Computed values

Li4Ni3Ti3Sb2O16 (Cm) / r2SCAN+U / ρ 4.83 g cm⁻³ / ΔE vs. competing phases 24 meV per atom
cubic AsCa3N / diffusion Monte Carlo on cohesion (with LDA's fixed nodes) / DMC cohesive energy 3.84 eV atom⁻¹
TiW7 (P4/mmm, no. 123), (112) facet / r2SCAN meta-GGA / E_surf 3.40 J/m²
Cd2Mg2SeTe3 (Cmm2, no. 35), light: 638, lifetime: 1, gap: HSE06, bands: semilocal / AMSET (on r2SCAN's bands) / μe in the photovoltaic cell 231.8 cm2/V·s / hole mobility μp in the solar cell 21.3 cm2/V·s